Computed values

Cu2La2BaO7 (#139) was studied in DFT-r2SCAN, where its shear modulus equals 79 GPa and its Young's modulus equals 203 GPa.

Cu2Mg3 (#213) was studied in DFT-r2SCAN, where its shear modulus equals 34 GPa and its Young's modulus equals 89 GPa.

Within DFT-PBEsol, Al3Y2La3O12 (#230) is found to have a shear modulus of 68 GPa and a Young's modulus of 175 GPa.

Pt4CuAu4Hg3 (P3m1) was studied in DFT-r2SCAN, where its shear modulus equals 22 GPa and its Young's modulus equals 63 GPa.

Within r2SCAN+rVV10, Al5Mg3BiTe9 (#1) is found to have a shear modulus of 18 GPa and a Young's modulus of 45 GPa.

Within r2SCAN+U, NaNi2Al2SbSi2O12 (P-1) is found to have a shear modulus of 24 GPa and a Young's modulus of 65 GPa.

B6O3N4 (#189) was studied in DFT-r2SCAN, where its shear modulus equals 59 GPa and its Young's modulus equals 141 GPa.

Within DFT-PBEsol, In4Ta6Ti4Cs (#123) is found to have a shear modulus of 17 GPa and a Young's modulus of 46 GPa.

Zn2SnGeAs4 (I-4) was studied in DFT-r2SCAN, where its shear modulus equals 39 GPa and its Young's modulus equals 98 GPa.

Within DFT-PBEsol, V6CN (P-1) is found to have a shear modulus of 89 GPa and a Young's modulus of 237 GPa.

B3AsP2 (P3m1) was studied in DFT-r2SCAN, where its shear modulus equals 161 GPa and its Young's modulus equals 361 GPa.

Ru10Ir17 (F-43m) was studied in DFT-r2SCAN, where its shear modulus equals 240 GPa and its Young's modulus equals 589 GPa.